Calculated properties

Crystal & System & Functional & Remark & Energy of the initial state relative to the neutral dangling bond alone and HF in the gas [eV] & Energy of the transition state relative to the neutral dangling bond alone and HF in the gas [eV] & Reaction energy from separated reactants to separated products [eV] \\
\hline
a Si dangling bond (backed by two C and one N) near the interface of nitrided SiO2 on 4H-SiC(11-20) & 0.6 Å into the 4H-SiC from interface 1, total charge 0, reaction: Si• + HF → Si-F + H & DFT-HSE06 & one path at one site in one model; not checked against measurements & 0.11 & 0.95 & -0.63 \\